Simulation summary

AMSET without the carriers' screening of phonons (r²SCAN's bands fitted to HSE06's, with spin-orbit coupling) run on bismuth indium selenide (BiInSe3) (R3m) finished: mobility of holes at 600 K by AMSET = 20 cm²/(V s), peak power factor with holes at 600 K by AMSET = 5.8 μW/(cm K²), Seebeck coefficient with 10¹⁹ holes per cm³ at 600 K by AMSET = 296 μV/K, peak figure of merit with holes at 600 K for an assumed lattice = 0.22, mobility of holes at 600 K by AMSET along the second-best axis = 18 cm²/(V s), rate at which polar phonons scatter holes in the pure crystal at 600 K = 176.3 per ps
DFT-r2SCAN run on lanthanum nickel silicide (La3Ni2Si3) (Cmcm) finished: density = 6.07 g/cm³, energy above competing phases = 53 meV/atom, cohesive energy = 5.11 eV/atom, states at Fermi level = 0.50 per eV per atom